Computed values

PBEsol (partly with r²SCAN force constants) + T-matrix and Boltzmann transport run on α-Al2O3 (space group R-3c), C_O center, charge state +4, off-site C (interstitial–vacancy-like), free-carrier scattering neglected, defect concentration 1×10²⁰ cm⁻³ (remark: the same calculation in r2SCAN missed its lab check on dopants that give free carriers; the defect's scattering is probably a little low) finished: average phonon-defect relaxation rate 1/τ at 2 THz, force-constant change only = 3.7 ns⁻¹, average phonon-defect relaxation rate 1/τ at 3 THz, force-constant change only = 27 ns⁻¹, average phonon-defect relaxation rate 1/τ at 4 THz, force-constant change only = 160 ns⁻¹, average phonon-defect relaxation rate 1/τ at 6 THz, force-constant change only = 350 ns⁻¹, average phonon-defect relaxation rate 1/τ at 8 THz, force-constant change only = 310 ns⁻¹, average phonon-defect relaxation rate 1/τ at 12 THz, force-constant change only = 290 ns⁻¹